crystal; space group; case; functional; remark; defect formation energy [eV]
SrSnP2O8; P-3; neutral O-site vacancy (V_O) (2-fold site), 36-atom supercell, elemental reference states; PBEsol; -; 3.70
Ta3VN4; P-6m2; neutral V-on-Ta antisite (site 2 of 2), 32-atom cell, from the pure elements; optB86b-vdW; doubtful: it includes the strain energy of another functional's geometry; 0.05
Pt5PdTe12; C2/m; neutral Pt-site vacancy (V_Pt) (site 2 of 3), 36-atom supercell, elemental reference states; r²SCAN+D3(BJ); -; 2.42
Ca2Rh3As; R-3m; neutral H interstitial, 24-atom cell, from the pure elements; SOGGA; doubtful: it includes the strain energy of another functional's geometry; -0.38